First-principles data

La$_{10}$Te$_{19}$ [P4$_2$/n, No. 86] by r²SCAN+rVV10 -> density 6.70 g/cm³, energy above competing phases -8 meV/atom, cohesive energy 4.79 eV/atom
FeNi$_8$(211) surface [I4/mmm, No. 139] by r²SCAN -> work function 4.4 eV
Bi$_2$SbSe [R-3m, No. 166] by r²SCAN+rVV10 -> shear modulus 14 GPa, Young's modulus 39 GPa
YBiSe$_3$ [R3m, No. 160] by HSE06+D3 -> computed least direct gap 1.42 eV, computed band gap with spin-orbit coupling 0.56 eV, density 6.60 g/cm³, energy above competing phases 59 meV/atom
Cu$_{16}$Hg$_7$OsSi$_8$Te$_{24}$S$_8$ [Cm, No. 8] by HSE -> computed band gap 0.6 eV
BaAg$_3$Te$_3$(21-30) surface [P6$_3$/m, No. 176] by r²SCAN -> surface energy 0.3 J/m2
Mg$_7$In$_4$(112) surface [C2/m, No. 12], slab: large by BEEF-vdW, on RPBE's structures -> adsorption energy of Cl by BEEF-vdW -2.03 eV
CsCl-type FeCo by r²SCAN -> surface energy of the lowest termination of the easiest face 2.67 J/m², work function of the lowest termination of the easiest face 4.92 eV
CrNi$_{15}$Si$_{24}$ [P3m1, No. 156] by r²SCAN -> density 5.14 g/cm³, energy above competing phases 53 meV/atom, cohesive energy 4.97 eV/atom, states at Fermi level 0.30 per eV per atom
Sr$_8$Zr$_7$RuO$_{24}$ [P-1, No. 2] by r²SCAN0 -> volume 13 Å³/atom
CdAlSbS [R3m, No. 160] by a fit to the RPA's screening (on r²SCAN's bands) -> inverse range of the screening 1.17 Å⁻¹
In$_5$Bi$_3$ [I4/mcm, No. 140] by GGA-PBEsol -> shear modulus 7 GPa, Young's modulus 21 GPa
AuScO$_2$ [R-3m, No. 166] by r²SCAN -> density 8.24 g/cm³, energy above competing phases 18 meV/atom, cohesive energy 5.71 eV/atom
Te4O9 [R-3], (0001) surface by r²SCAN+rVV10 -> semilocal electron affinity 3.93 eV, semilocal ionisation energy 6.87 eV
Pt$_2$Si(112) surface [I4/mmm, No. 139] by GGA-PBEsol -> surface energy 1.6 J/m2
La$_4$YN$_5$ [I4/m, No. 87] by r²SCAN -> shear modulus 75 GPa, Young's modulus 190 GPa
LiCoPO4 [Cc] by r²SCAN+U -> formation energy -2.3 eV/atom
PbS [Pnma, No. 62], In$_{\mathrm{Pb}}$ by r²SCAN+rVV10, against HSE06's band edges -> defect's donor level, below the conduction-band bottom 0.56 eV, defect's acceptor level, above the valence-band top 1.13 eV, defect's deepest level, from the nearer band edge 0.56 eV
Ca2Ti3O8 [C2/m], (100) surface, atoms: as cut, against: water by r²SCAN+rVV10 -> semilocal ionisation energy 2.07 eV, semilocal electron affinity -1.17 eV
Sc$_3$GeS$_2$(010) surface [Immm, No. 71] by r²SCAN+rVV10 -> surface energy 0.9 J/m2
Sc$_3$InS$_6$ [R3, No. 146] by HSE06 with spin-orbit coupling -> computed band gap 2.4 eV
TlCuTe$_2$(001) surface [I-42d, No. 122] by r²SCAN (remark: on the Te side of (001), next to Te) -> energy of H2's fragments side by side in r2SCAN 0.22 eV
Co2SbO6 [P-31m] by r²SCAN+rVV10 -> density 6.64 g/cm³, energy above competing phases 23 meV/atom, cohesive energy 4.68 eV/atom, states at Fermi level 0.57 per eV per atom
CaYO(BO$_3$) [Pnma, No. 62] by r²SCAN+U, scaled to measurement -> energy of Mn²⁺'s emission from r2SCAN+U 2.05 eV